{"compound": "RbPbI3 (rubidium lead iodide)", "space_group": "I4/mcm", "method": "DFT-PBEsol", "formation energy [eV per atom]": -1.1}
{"compound": "Pb3 S3 Se2 Sn2", "space_group": "R-3m", "method": "DFT (LDA)", "remark": "doubtful: it includes the strain energy of another functional's geometry", "formation energy [eV per atom]": -0.5}